Relaxed structures from a DFT study of the ligand transfer F* + SiBr4 → Br* + SiFBr3, which hands Br to a top Al atom (originally bonded to 6 F) on α-AlF3(01-12) at its sixfold site

They can include metastable forms and reference structures, such as a clean host or a free molecule. Learned potentials proposed many of the starting structures, and made any amorphous part.

A slab (Al48Br4F144Si), relaxed in r2SCAN+rVV10 with the first 56 atoms held:
197
Lattice="13.872 0 0 0.5614 13.8607 0 0 0 27.5" pbc="T T F"
F 6.68 0.451 6
F 13.616 0.451 6.001
F 3.353 3.916 6
F 10.285 3.914 6.001
F 6.958 7.379 6.001
F 13.898 7.383 6
F 3.633 10.847 6
F 10.57 10.849 6
F 1.965 0.369 7.363
F 8.901 0.369 7.363
F 3.991 1.794 7.396
F 10.927 1.794 7.397
F 5.574 3.834 7.363
F 12.509 3.834 7.362
F 0.663 5.26 7.395
F 7.6 5.259 7.396
F 2.246 7.3 7.363
F 9.181 7.299 7.362
F 4.272 8.725 7.396
F 11.207 8.725 7.395
F 5.854 10.765 7.363
F 12.791 10.765 7.363
F 0.944 12.19 7.396
F 7.88 12.19 7.396
Al 0.153 0.141 7.579
Al 7.089 0.141 7.579
Al 3.762 3.606 7.579
Al 10.697 3.606 7.58
Al 0.434 7.072 7.579
Al 7.37 7.071 7.579
Al 4.042 10.536 7.579
Al 10.978 10.537 7.579
Al 3.605 0.18 7.966
Al 10.541 0.18 7.967
Al 0.277 3.646 7.966
Al 7.214 3.645 7.967
Al 3.886 7.111 7.966
Al 10.822 7.111 7.965
Al 0.559 10.576 7.966
Al 7.494 10.576 7.966
F 6.93 1.913 8.076
F 13.866 1.913 8.076
F 2.002 3.298 8.083
F 8.938 3.297 8.086
F 3.603 5.378 8.076
F 10.539 5.378 8.075
F 5.611 6.763 8.085
F 12.546 6.763 8.082
F 7.211 8.843 8.075
F 14.147 8.843 8.077
F 2.283 10.227 8.084
F 9.219 10.228 8.083
F 3.883 12.308 8.076
F 10.819 12.308 8.077
F 5.891 13.693 8.084
F 12.827 13.693 8.084
F 4.14 3.34 9.424
F 11.078 3.338 9.419
F 0.812 6.801 9.423
F 7.749 6.803 9.421
F 4.424 10.268 9.418
F 1.095 13.734 9.422
F 8.028 13.735 9.424
F 11.342 10.285 9.454
F 3.291 0.606 9.615
F 10.228 0.589 9.619
F 6.898 4.07 9.615
F 13.838 4.07 9.615
F 3.573 7.533 9.616
F 10.512 7.53 9.616
F 7.196 11.005 9.615
F 14.115 11 9.613
F 5.455 0.599 10.877
F 12.394 0.594 10.872
F 0.669 2.015 10.88
F 7.602 2.018 10.878
F 2.131 4.063 10.879
F 9.065 4.064 10.874
F 4.277 5.481 10.885
F 11.215 5.478 10.878
F 5.738 7.527 10.876
F 12.676 7.523 10.883
F 0.955 8.941 10.876
F 7.886 8.946 10.876
F 2.41 10.991 10.862
F 9.355 11 10.927
F 4.556 12.413 10.876
F 11.491 12.404 10.938
Al 0.272 0.275 11.138
Al 7.207 0.278 11.14
Al 3.882 3.741 11.14
Al 10.818 3.741 11.134
Al 0.555 7.206 11.14
Al 7.492 7.207 11.136
Al 4.161 10.673 11.131
Al 11.102 10.665 11.207
Al 7.352 3.745 11.349
Al 0.698 10.672 11.343
Al 7.636 10.677 11.348
Al 3.743 0.28 11.35
Al 10.679 0.279 11.354
Al 0.417 3.744 11.35
Al 4.026 7.211 11.351
Al 10.961 7.205 11.354
F 3.494 2.043 11.616
F 10.428 2.045 11.603
F 5.599 3.421 11.613
F 12.536 3.419 11.61
F 7.101 5.508 11.612
F 14.042 5.507 11.617
F 2.273 6.885 11.614
F 9.206 6.879 11.611
F 3.776 8.974 11.612
F 10.708 8.957 11.627
F 12.83 10.335 11.618
F 5.879 10.351 11.598
F 7.378 12.442 11.616
F 14.324 12.436 11.612
F 2.552 13.817 11.612
F 9.483 13.824 11.618
F 13.841 0.746 12.873
F 6.892 0.753 12.873
F 3.579 4.207 12.878
F 10.51 4.203 12.868
F 7.181 7.67 12.871
F 14.124 7.672 12.879
F 3.839 11.14 12.86
F 10.84 11.065 12.972
F 4.13 0.004 13.071
F 11.081 0.036 13.066
F 0.812 3.472 13.069
F 7.739 3.47 13.069
F 4.415 6.943 13.073
F 11.349 6.924 13.074
F 1.097 10.393 13.059
F 8.026 10.395 13.059
F 6.002 11.049 14.308
F 2.121 0.626 14.438
F 9.052 0.672 14.406
F 4.266 2.141 14.408
F 11.225 2.146 14.394
F 5.73 4.096 14.436
F 12.672 4.102 14.414
F 0.946 5.608 14.411
F 7.876 5.606 14.396
F 2.403 7.566 14.43
F 9.329 7.563 14.433
F 4.569 9.074 14.422
F 12.966 11.029 14.446
F 1.226 12.539 14.381
F 8.16 12.553 14.402
Al 0.376 0.413 14.521
Al 7.315 0.426 14.518
Al 3.987 3.879 14.526
Al 10.928 3.873 14.512
Al 0.658 7.345 14.528
Al 7.59 7.344 14.519
F 11.464 9.041 14.456
Al 4.274 10.813 14.501
Al 11.214 10.789 14.699
Al 3.89 0.394 14.915
Al 10.82 0.411 14.896
Al 0.56 3.862 14.91
Al 7.501 3.865 14.911
Al 4.169 7.328 14.916
Al 11.097 7.308 14.918
Al 0.856 10.794 14.886
Al 7.742 10.802 14.869
F 5.69 0.094 15.094
F 12.625 0.086 15.1
F 0.251 2.061 15.125
F 7.178 2.068 15.14
F 9.299 3.542 15.084
F 2.36 3.554 15.098
F 3.858 5.526 15.13
F 10.791 5.508 15.115
F 5.968 7.008 15.101
F 12.906 7.015 15.106
F 0.533 8.992 15.135
F 7.437 8.995 15.106
F 2.652 10.472 15.062
F 9.513 10.498 15.121
F 4.151 12.449 15.136
F 11.031 12.51 15.079
F 7.33 11.222 16.428
F 3.616 0.82 16.499
F 10.545 0.856 16.478
F 0.275 4.278 16.494
F 7.238 4.299 16.495
F 10.788 7.625 16.522
F 3.886 7.744 16.501
F 0.661 11.224 16.484
Br 11.859 10.508 17.318
Br 8.667 9.156 18.513
Br 9.304 12.746 18.451
Si 10.12 10.751 18.75
Br 11.072 10.611 20.71

A slab (Al48Br4F144Si), relaxed in r2SCAN+rVV10 with the first 56 atoms held:
197
Lattice="13.872 0 0 0.5614 13.8607 0 0 0 27.5" pbc="T T F"
F 6.68 0.451 6
F 13.616 0.451 6.001
F 3.353 3.916 6
F 10.285 3.914 6.001
F 6.958 7.379 6.001
F 13.898 7.383 6
F 3.633 10.847 6
F 10.57 10.849 6
F 1.965 0.369 7.363
F 8.901 0.369 7.363
F 3.991 1.794 7.396
F 10.927 1.794 7.397
F 5.574 3.834 7.363
F 12.509 3.834 7.362
F 0.663 5.26 7.395
F 7.6 5.259 7.396
F 2.246 7.3 7.363
F 9.181 7.299 7.362
F 4.272 8.725 7.396
F 11.207 8.725 7.395
F 5.854 10.765 7.363
F 12.791 10.765 7.363
F 0.944 12.19 7.396
F 7.88 12.19 7.396
Al 0.153 0.141 7.579
Al 7.089 0.141 7.579
Al 3.762 3.606 7.579
Al 10.697 3.606 7.58
Al 0.434 7.072 7.579
Al 7.37 7.071 7.579
Al 4.042 10.536 7.579
Al 10.978 10.537 7.579
Al 3.605 0.18 7.966
Al 10.541 0.18 7.967
Al 0.277 3.646 7.966
Al 7.214 3.645 7.967
Al 3.886 7.111 7.966
Al 10.822 7.111 7.965
Al 0.559 10.576 7.966
Al 7.494 10.576 7.966
F 6.93 1.913 8.076
F 13.866 1.913 8.076
F 2.002 3.298 8.083
F 8.938 3.297 8.086
F 3.603 5.378 8.076
F 10.539 5.378 8.075
F 5.611 6.763 8.085
F 12.546 6.763 8.082
F 7.211 8.843 8.075
F 14.147 8.843 8.077
F 2.283 10.227 8.084
F 9.219 10.228 8.083
F 3.883 12.308 8.076
F 10.819 12.308 8.077
F 5.891 13.693 8.084
F 12.827 13.693 8.084
F 4.139 3.341 9.42
F 0.811 6.806 9.423
F 7.748 6.806 9.419
F 4.419 10.272 9.424
F 11.359 10.257 9.416
F 1.104 13.73 9.418
F 11.062 3.353 9.456
F 8.014 13.75 9.454
F 3.31 0.603 9.62
F 10.213 0.623 9.599
F 6.913 4.064 9.616
F 13.835 4.069 9.614
F 3.568 7.538 9.614
F 10.51 7.52 9.619
F 7.179 10.999 9.614
F 14.116 11.002 9.615
F 12.402 0.595 10.842
F 11.5 12.401 10.832
F 5.468 0.604 10.941
F 0.678 2.013 10.877
F 7.605 2.01 10.924
F 2.126 4.067 10.863
F 9.075 4.061 10.925
F 4.27 5.487 10.88
F 11.208 5.473 10.937
F 5.731 7.536 10.871
F 12.67 7.525 10.876
F 7.883 8.947 10.87
F 0.944 8.95 10.883
F 2.408 10.997 10.879
F 9.348 10.989 10.871
F 4.559 12.414 10.889
Al 0.28 0.279 11.13
Al 3.876 3.745 11.134
Al 0.549 7.207 11.139
Al 7.484 7.211 11.135
Al 4.162 10.675 11.141
Al 11.096 10.668 11.127
Al 7.219 0.272 11.208
Al 10.822 3.733 11.21
Al 10.686 0.269 11.293
Al 0.418 3.745 11.348
Al 7.349 3.748 11.346
Al 4.021 7.215 11.35
Al 0.696 10.679 11.349
Al 7.632 10.672 11.349
Al 3.749 0.284 11.361
Al 10.956 7.206 11.357
F 3.485 2.048 11.614
F 10.443 2.012 11.629
F 5.59 3.428 11.599
F 12.551 3.401 11.615
F 7.09 5.517 11.598
F 14.04 5.508 11.615
F 2.267 6.892 11.613
F 9.199 6.895 11.616
F 3.768 8.978 11.614
F 10.711 8.976 11.61
F 5.877 10.346 11.612
F 12.813 10.357 11.612
F 7.386 12.423 11.625
F 14.317 12.444 11.613
F 2.551 13.817 11.612
F 9.516 13.788 11.606
F 13.826 0.744 12.874
F 3.55 4.213 12.865
F 7.169 7.688 12.866
F 14.115 7.681 12.874
F 3.846 11.137 12.878
F 10.791 11.153 12.866
F 6.981 0.674 12.966
F 7.727 3.504 13.048
F 10.571 4.133 12.971
F 11.697 13.789 12.994
F 4.119 0.011 13.08
F 0.818 3.464 13.065
F 4.407 6.949 13.072
F 11.354 6.96 13.071
F 1.079 10.417 13.073
F 8.033 10.383 13.065
F 5.704 4.154 14.348
F 2.124 0.647 14.411
F 9.125 0.657 14.375
F 11.211 2.076 14.362
F 4.276 2.158 14.426
F 12.686 4.092 14.424
F 0.944 5.616 14.387
F 7.881 5.634 14.376
F 2.394 7.577 14.429
F 9.33 7.599 14.412
F 4.541 9.081 14.429
F 11.492 9.079 14.394
F 6.005 11.037 14.398
F 12.935 11.047 14.421
F 8.184 12.513 14.4
F 1.212 12.552 14.424
Al 0.391 0.43 14.517
Al 3.977 3.892 14.509
Al 0.652 7.349 14.521
Al 7.589 7.361 14.511
Al 4.263 10.819 14.526
Al 11.196 10.802 14.51
Al 7.361 0.396 14.701
Al 10.856 0.358 14.722
Al 10.945 3.841 14.706
Al 3.895 0.404 14.914
Al 0.561 3.875 14.902
Al 7.459 3.893 14.851
Al 4.161 7.33 14.918
Al 11.093 7.33 14.902
Al 0.833 10.796 14.913
Al 7.769 10.799 14.898
F 7.131 2.118 15.045
F 9.232 3.521 15.048
F 5.664 0.07 15.094
F 12.611 0.095 15.093
F 0.248 2.061 15.145
F 2.355 3.554 15.085
F 3.841 5.533 15.129
F 10.76 5.56 15.102
F 5.963 7.028 15.093
F 12.901 7.021 15.1
F 0.519 9 15.126
F 7.457 9.002 15.125
F 2.629 10.495 15.1
F 9.584 10.496 15.112
F 4.126 12.459 15.136
F 11.081 12.48 15.11
F 7.147 4.33 16.429
F 3.577 0.816 16.495
F 10.586 0.764 16.456
F 0.323 4.319 16.49
F 3.874 7.739 16.503
F 10.82 7.777 16.483
F 0.526 11.221 16.493
F 7.451 11.187 16.486
Br 7.983 0.129 17.233
Br 11.349 3.321 17.233
Si 9.831 1.552 17.874
Br 8.509 2.943 18.982
Br 10.944 0.373 19.341

A slab (Al48Br4F144Si), relaxed in r2SCAN+rVV10 with the first 56 atoms held:
197
Lattice="13.872 0 0 0.5614 13.8607 0 0 0 27.5" pbc="T T F"
F 6.68 0.451 6
F 13.616 0.451 6.001
F 3.353 3.916 6
F 10.285 3.914 6.001
F 6.958 7.379 6.001
F 13.898 7.383 6
F 3.633 10.847 6
F 10.57 10.849 6
F 1.965 0.369 7.363
F 8.901 0.369 7.363
F 3.991 1.794 7.396
F 10.927 1.794 7.397
F 5.574 3.834 7.363
F 12.509 3.834 7.362
F 0.663 5.26 7.395
F 7.6 5.259 7.396
F 2.246 7.3 7.363
F 9.181 7.299 7.362
F 4.272 8.725 7.396
F 11.207 8.725 7.395
F 5.854 10.765 7.363
F 12.791 10.765 7.363
F 0.944 12.19 7.396
F 7.88 12.19 7.396
Al 0.153 0.141 7.579
Al 7.089 0.141 7.579
Al 3.762 3.606 7.579
Al 10.697 3.606 7.58
Al 0.434 7.072 7.579
Al 7.37 7.071 7.579
Al 4.042 10.536 7.579
Al 10.978 10.537 7.579
Al 3.605 0.18 7.966
Al 10.541 0.18 7.967
Al 0.277 3.646 7.966
Al 7.214 3.645 7.967
Al 3.886 7.111 7.966
Al 10.822 7.111 7.965
Al 0.559 10.576 7.966
Al 7.494 10.576 7.966
F 6.93 1.913 8.076
F 13.866 1.913 8.076
F 2.002 3.298 8.083
F 8.938 3.297 8.086
F 3.603 5.378 8.076
F 10.539 5.378 8.075
F 5.611 6.763 8.085
F 12.546 6.763 8.082
F 7.211 8.843 8.075
F 14.147 8.843 8.077
F 2.283 10.227 8.084
F 9.219 10.228 8.083
F 3.883 12.308 8.076
F 10.819 12.308 8.077
F 5.891 13.693 8.084
F 12.827 13.693 8.084
F 4.142 3.338 9.42
F 11.064 3.351 9.446
F 0.813 6.805 9.422
F 7.747 6.806 9.424
F 4.42 10.27 9.424
F 11.356 10.267 9.421
F 1.095 13.732 9.421
F 8.027 13.734 9.423
F 3.295 0.603 9.616
F 10.228 0.601 9.615
F 6.916 4.071 9.618
F 13.842 4.07 9.614
F 3.571 7.536 9.615
F 10.509 7.524 9.616
F 7.18 10.999 9.615
F 14.118 10.998 9.616
F 5.458 0.598 10.882
F 12.395 0.59 10.878
F 0.68 2.012 10.878
F 7.607 2.015 10.883
F 2.134 4.065 10.874
F 9.074 4.065 10.929
F 4.277 5.483 10.878
F 11.212 5.476 10.921
F 5.735 7.531 10.876
F 12.673 7.527 10.873
F 0.948 8.945 10.884
F 7.882 8.947 10.882
F 2.41 10.992 10.88
F 9.345 10.994 10.878
F 4.558 12.411 10.884
F 11.493 12.406 10.877
Al 0.276 0.275 11.137
Al 7.211 0.277 11.14
Al 3.884 3.742 11.136
Al 0.551 7.205 11.139
Al 7.487 7.208 11.141
Al 4.162 10.672 11.141
Al 11.097 10.67 11.136
Al 10.826 3.734 11.189
Al 10.68 0.273 11.349
Al 0.422 3.743 11.349
Al 4.023 7.21 11.35
Al 3.745 0.28 11.352
Al 7.354 3.746 11.355
Al 10.959 7.209 11.352
Al 0.697 10.673 11.351
Al 7.631 10.676 11.351
F 3.494 2.043 11.614
F 10.431 2.027 11.622
F 5.598 3.419 11.601
F 12.552 3.402 11.609
F 7.096 5.511 11.614
F 14.039 5.507 11.612
F 2.27 6.886 11.611
F 9.203 6.891 11.615
F 3.774 8.974 11.615
F 10.707 8.975 11.606
F 12.815 10.349 11.611
F 5.878 10.351 11.613
F 7.38 12.438 11.614
F 14.321 12.436 11.614
F 2.554 13.812 11.61
F 9.486 13.808 11.609
F 6.908 0.739 12.879
F 13.844 0.737 12.87
F 10.578 4.145 12.943
F 3.586 4.207 12.872
F 7.172 7.676 12.876
F 14.117 7.669 12.878
F 3.855 11.136 12.879
F 10.791 11.132 12.874
F 4.133 0.006 13.072
F 0.82 3.485 13.066
F 7.711 3.471 13.072
F 4.41 6.939 13.07
F 11.358 6.967 13.066
F 1.087 10.399 13.071
F 8.016 10.401 13.071
F 11.618 13.846 13.068
F 2.122 0.635 14.424
F 4.285 2.138 14.41
F 11.225 2.105 14.431
F 5.727 4.109 14.436
F 0.948 5.612 14.43
F 7.871 5.616 14.421
F 2.395 7.572 14.418
F 9.326 7.593 14.403
F 4.543 9.073 14.417
F 11.493 9.076 14.424
F 6.006 11.028 14.432
F 12.946 11.032 14.416
F 1.236 12.534 14.405
F 8.155 12.536 14.404
Al 0.378 0.41 14.519
Al 7.309 0.413 14.529
F 9.055 0.628 14.451
Al 3.991 3.877 14.52
F 12.694 4.113 14.456
Al 0.651 7.347 14.528
Al 7.587 7.351 14.524
Al 4.262 10.81 14.528
Al 11.202 10.807 14.522
Al 10.953 3.843 14.65
Al 3.885 0.397 14.914
Al 10.826 0.379 14.907
Al 0.574 3.861 14.913
Al 7.491 3.861 14.911
Al 4.157 7.325 14.912
Al 11.09 7.331 14.899
Al 0.836 10.795 14.911
Al 7.773 10.793 14.913
F 9.262 3.525 15.047
F 5.682 0.077 15.101
F 12.623 0.057 15.066
F 0.24 2.064 15.092
F 7.165 2.055 15.132
F 2.371 3.533 15.076
F 3.847 5.524 15.124
F 10.749 5.555 15.066
F 5.958 7.025 15.098
F 12.897 7.02 15.102
F 0.525 8.995 15.135
F 7.455 8.995 15.138
F 2.635 10.484 15.102
F 9.572 10.478 15.09
F 11.069 12.444 15.135
F 4.134 12.456 15.134
F 3.591 0.817 16.496
F 10.559 0.755 16.511
F 0.38 4.249 16.521
F 7.224 4.27 16.502
F 3.865 7.737 16.496
F 10.798 7.729 16.489
F 0.548 11.229 16.491
F 7.503 11.224 16.496
Br 11.229 3.845 17.414
Br 13.568 0.988 18.11
Si 12.033 2.337 18.892
Br 10.352 1.227 19.71
Br 12.936 3.597 20.431

A slab (Al48Br4F144Si), relaxed in r2SCAN+rVV10 with the first 56 atoms held:
197
Lattice="13.872 0 0 0.5614 13.8607 0 0 0 27.5" pbc="T T F"
F 6.68 0.451 6
F 13.616 0.451 6.001
F 3.353 3.916 6
F 10.285 3.914 6.001
F 6.958 7.379 6.001
F 13.898 7.383 6
F 3.633 10.847 6
F 10.57 10.849 6
F 1.965 0.369 7.363
F 8.901 0.369 7.363
F 3.991 1.794 7.396
F 10.927 1.794 7.397
F 5.574 3.834 7.363
F 12.509 3.834 7.362
F 0.663 5.26 7.395
F 7.6 5.259 7.396
F 2.246 7.3 7.363
F 9.181 7.299 7.362
F 4.272 8.725 7.396
F 11.207 8.725 7.395
F 5.854 10.765 7.363
F 12.791 10.765 7.363
F 0.944 12.19 7.396
F 7.88 12.19 7.396
Al 0.153 0.141 7.579
Al 7.089 0.141 7.579
Al 3.762 3.606 7.579
Al 10.697 3.606 7.58
Al 0.434 7.072 7.579
Al 7.37 7.071 7.579
Al 4.042 10.536 7.579
Al 10.978 10.537 7.579
Al 3.605 0.18 7.966
Al 10.541 0.18 7.967
Al 0.277 3.646 7.966
Al 7.214 3.645 7.967
Al 3.886 7.111 7.966
Al 10.822 7.111 7.965
Al 0.559 10.576 7.966
Al 7.494 10.576 7.966
F 6.93 1.913 8.076
F 13.866 1.913 8.076
F 2.002 3.298 8.083
F 8.938 3.297 8.086
F 3.603 5.378 8.076
F 10.539 5.378 8.075
F 5.611 6.763 8.085
F 12.546 6.763 8.082
F 7.211 8.843 8.075
F 14.147 8.843 8.077
F 2.283 10.227 8.084
F 9.219 10.228 8.083
F 3.883 12.308 8.076
F 10.819 12.308 8.077
F 5.891 13.693 8.084
F 12.827 13.693 8.084
F 4.138 3.34 9.424
F 11.076 3.335 9.421
F 0.815 6.8 9.42
F 7.747 6.805 9.422
F 4.425 10.269 9.421
F 1.096 13.735 9.422
F 8.027 13.736 9.425
F 11.343 10.282 9.45
F 3.291 0.605 9.615
F 10.228 0.595 9.616
F 6.9 4.068 9.616
F 13.838 4.068 9.616
F 3.572 7.535 9.615
F 10.506 7.534 9.612
F 7.198 10.999 9.619
F 14.123 11.003 9.614
F 5.455 0.6 10.875
F 12.395 0.596 10.868
F 0.668 2.015 10.885
F 7.6 2.016 10.886
F 2.129 4.062 10.882
F 9.064 4.061 10.881
F 4.275 5.482 10.883
F 11.211 5.474 10.863
F 5.737 7.528 10.876
F 12.676 7.521 10.868
F 0.96 8.943 10.874
F 7.887 8.946 10.886
F 2.417 10.997 10.869
F 9.354 10.994 10.932
F 4.558 12.414 10.881
F 11.494 12.405 10.918
Al 0.271 0.274 11.139
Al 7.207 0.276 11.143
Al 3.88 3.742 11.14
Al 10.817 3.739 11.137
Al 0.555 7.207 11.134
Al 7.49 7.208 11.138
Al 4.166 10.673 11.137
Al 11.107 10.665 11.201
Al 10.68 0.276 11.349
Al 10.962 7.202 11.34
Al 0.705 10.673 11.346
Al 3.743 0.281 11.35
Al 0.415 3.744 11.352
Al 7.35 3.745 11.352
Al 4.024 7.211 11.35
Al 7.637 10.676 11.36
F 3.493 2.045 11.615
F 10.43 2.042 11.607
F 5.596 3.423 11.612
F 12.535 3.42 11.611
F 7.099 5.509 11.613
F 14.04 5.507 11.614
F 2.271 6.884 11.612
F 9.206 6.878 11.607
F 3.775 8.975 11.614
F 10.714 8.954 11.623
F 12.836 10.333 11.612
F 5.88 10.35 11.606
F 7.377 12.44 11.617
F 14.325 12.437 11.616
F 2.551 13.818 11.613
F 9.485 13.82 11.612
F 6.885 0.737 12.88
F 13.832 0.743 12.878
F 3.575 4.209 12.878
F 10.519 4.21 12.873
F 7.175 7.673 12.873
F 14.117 7.673 12.869
F 3.865 11.138 12.876
F 10.844 11.087 12.95
F 4.132 0.011 13.07
F 11.094 0.023 13.058
F 0.801 3.47 13.074
F 7.733 3.473 13.071
F 4.41 6.939 13.071
F 11.36 6.891 13.05
F 1.131 10.404 13.057
F 7.994 10.407 13.083
F 9.054 0.652 14.334
F 11.501 9.028 14.34
F 2.115 0.648 14.409
F 4.264 2.146 14.416
F 11.202 2.142 14.374
F 5.726 4.097 14.43
F 12.664 4.093 14.439
F 0.938 5.607 14.398
F 7.866 5.608 14.406
F 2.397 7.56 14.427
F 9.334 7.553 14.387
F 4.543 9.073 14.411
F 12.988 11.049 14.354
F 8.153 12.547 14.45
F 1.226 12.553 14.433
Al 0.372 0.426 14.526
Al 7.311 0.421 14.528
Al 3.984 3.883 14.526
Al 10.92 3.883 14.525
Al 0.653 7.344 14.516
Al 7.591 7.344 14.518
Al 4.266 10.812 14.527
F 6.007 11.027 14.454
Al 11.256 10.77 14.664
Al 3.878 0.401 14.91
Al 10.801 0.406 14.878
Al 0.559 3.868 14.916
Al 7.492 3.864 14.914
Al 4.164 7.329 14.913
Al 11.103 7.324 14.867
Al 0.84 10.795 14.885
Al 7.783 10.787 14.925
F 5.678 0.104 15.102
F 12.608 0.11 15.104
F 0.249 2.067 15.144
F 7.193 2.064 15.137
F 2.357 3.558 15.098
F 9.289 3.569 15.075
F 3.856 5.528 15.133
F 10.796 5.528 15.129
F 5.962 7.02 15.094
F 12.903 7.011 15.098
F 0.525 8.994 15.109
F 7.468 8.979 15.143
F 2.639 10.489 15.1
F 9.557 10.47 15.074
F 4.131 12.462 15.124
F 11.061 12.497 15.081
F 3.573 0.812 16.492
F 0.29 4.305 16.498
F 7.216 4.292 16.496
F 3.877 7.748 16.497
F 10.792 7.752 16.452
F 11.714 10.443 16.5
F 0.552 11.182 16.484
F 7.496 11.184 16.517
Br 10.312 1.023 17.065
Si 11.803 10.186 18.143
Br 13.195 8.554 18.444
Br 9.766 9.789 18.747
Br 12.52 12.04 18.989

A slab (Al48Br4F144Si), relaxed in r2SCAN+rVV10 with the first 56 atoms held:
197
Lattice="13.872 0 0 0.5614 13.8607 0 0 0 27.5" pbc="T T F"
F 6.68 0.451 6
F 13.616 0.451 6.001
F 3.353 3.916 6
F 10.285 3.914 6.001
F 6.958 7.379 6.001
F 13.898 7.383 6
F 3.633 10.847 6
F 10.57 10.849 6
F 1.965 0.369 7.363
F 8.901 0.369 7.363
F 3.991 1.794 7.396
F 10.927 1.794 7.397
F 5.574 3.834 7.363
F 12.509 3.834 7.362
F 0.663 5.26 7.395
F 7.6 5.259 7.396
F 2.246 7.3 7.363
F 9.181 7.299 7.362
F 4.272 8.725 7.396
F 11.207 8.725 7.395
F 5.854 10.765 7.363
F 12.791 10.765 7.363
F 0.944 12.19 7.396
F 7.88 12.19 7.396
Al 0.153 0.141 7.579
Al 7.089 0.141 7.579
Al 3.762 3.606 7.579
Al 10.697 3.606 7.58
Al 0.434 7.072 7.579
Al 7.37 7.071 7.579
Al 4.042 10.536 7.579
Al 10.978 10.537 7.579
Al 3.605 0.18 7.966
Al 10.541 0.18 7.967
Al 0.277 3.646 7.966
Al 7.214 3.645 7.967
Al 3.886 7.111 7.966
Al 10.822 7.111 7.965
Al 0.559 10.576 7.966
Al 7.494 10.576 7.966
F 6.93 1.913 8.076
F 13.866 1.913 8.076
F 2.002 3.298 8.083
F 8.938 3.297 8.086
F 3.603 5.378 8.076
F 10.539 5.378 8.075
F 5.611 6.763 8.085
F 12.546 6.763 8.082
F 7.211 8.843 8.075
F 14.147 8.843 8.077
F 2.283 10.227 8.084
F 9.219 10.228 8.083
F 3.883 12.308 8.076
F 10.819 12.308 8.077
F 5.891 13.693 8.084
F 12.827 13.693 8.084
F 4.138 3.34 9.423
F 11.076 3.342 9.425
F 0.812 6.805 9.424
F 7.749 6.802 9.421
F 4.421 10.267 9.421
F 11.357 10.265 9.423
F 1.096 13.731 9.416
F 8.013 13.749 9.453
F 3.309 0.611 9.614
F 10.227 0.605 9.611
F 6.903 4.056 9.619
F 13.838 4.071 9.615
F 3.572 7.536 9.615
F 10.512 7.536 9.615
F 7.183 10.997 9.615
F 14.119 10.998 9.616
F 5.467 0.603 10.933
F 12.395 0.595 10.866
F 0.669 2.017 10.873
F 7.603 2.009 10.931
F 2.127 4.064 10.881
F 9.066 4.061 10.882
F 4.274 5.483 10.877
F 11.214 5.483 10.88
F 5.738 7.528 10.877
F 12.676 7.53 10.879
F 0.95 8.946 10.887
F 7.885 8.941 10.872
F 2.412 10.993 10.879
F 9.349 10.987 10.885
F 4.559 12.41 10.872
F 11.502 12.405 10.864
Al 0.274 0.277 11.128
Al 3.879 3.743 11.14
Al 10.817 3.741 11.145
Al 0.555 7.205 11.141
Al 7.491 7.204 11.137
Al 4.165 10.672 11.137
Al 11.102 10.672 11.14
Al 7.216 0.27 11.207
Al 3.747 0.28 11.346
Al 10.682 0.274 11.339
Al 4.025 7.21 11.349
Al 7.634 10.668 11.349
Al 0.415 3.743 11.354
Al 7.351 3.742 11.357
Al 10.963 7.21 11.351
Al 0.699 10.675 11.352
F 3.487 2.045 11.615
F 10.432 2.038 11.606
F 5.593 3.427 11.616
F 12.536 3.419 11.612
F 7.101 5.509 11.608
F 14.038 5.507 11.617
F 2.271 6.886 11.612
F 9.209 6.887 11.611
F 3.774 8.973 11.613
F 10.715 8.975 11.619
F 5.879 10.343 11.61
F 12.819 10.35 11.615
F 7.382 12.42 11.629
F 14.321 12.439 11.613
F 2.551 13.813 11.592
F 9.504 13.795 11.61
F 13.839 0.745 12.857
F 3.568 4.219 12.874
F 10.524 4.224 12.878
F 7.185 7.669 12.873
F 14.122 7.666 12.88
F 3.861 11.138 12.874
F 10.802 11.148 12.881
F 6.977 0.685 12.968
F 0.796 3.469 13.077
F 7.74 3.495 13.073
F 4.412 6.934 13.069
F 11.359 6.946 13.071
F 1.091 10.407 13.073
F 8.019 10.361 13.065
F 11.631 13.826 13.051
F 4.682 13.851 13.055
F 11.198 2.129 14.246
F 2.123 0.652 14.341
F 4.27 2.153 14.384
F 5.724 4.121 14.426
F 0.93 5.599 14.426
F 7.884 5.61 14.418
F 2.398 7.555 14.431
F 9.343 7.566 14.411
F 4.544 9.07 14.393
F 11.498 9.084 14.422
F 12.955 11.048 14.421
F 1.257 12.535 14.425
F 8.149 12.489 14.369
Al 0.396 0.411 14.497
F 9.095 0.618 14.472
Al 3.985 3.886 14.518
Al 10.921 3.861 14.53
F 12.665 4.069 14.466
Al 0.656 7.338 14.529
Al 7.599 7.341 14.52
Al 4.262 10.809 14.523
Al 11.215 10.826 14.53
F 6.006 11.017 14.455
Al 7.337 0.367 14.695
Al 3.866 0.405 14.871
Al 10.852 0.421 14.873
Al 0.561 3.847 14.931
Al 7.489 3.859 14.907
Al 4.169 7.328 14.909
Al 11.103 7.326 14.91
Al 0.845 10.79 14.914
Al 7.787 10.777 14.891
F 12.635 0.055 15.019
F 5.626 0.078 15.061
F 0.259 2.039 15.14
F 7.163 2.085 15.109
F 9.292 3.546 15.079
F 2.362 3.551 15.094
F 3.851 5.53 15.136
F 10.797 5.522 15.122
F 5.969 7.02 15.089
F 12.901 7.021 15.106
F 0.529 8.99 15.127
F 7.477 8.982 15.135
F 2.641 10.47 15.104
F 9.592 10.491 15.095
F 4.112 12.457 15.122
F 11.092 12.479 15.169
F 3.516 0.844 16.441
F 0.298 4.258 16.518
F 7.216 4.289 16.494
F 3.899 7.764 16.491
F 10.811 7.75 16.492
F 0.55 11.201 16.499
F 7.532 11.17 16.495
F 8.206 13.847 16.563
Br 10.753 1.248 17.05
Si 7.89 13.732 18.198
Br 5.875 13 18.462
Br 7.482 1.918 18.884
Br 9.404 12.404 18.984
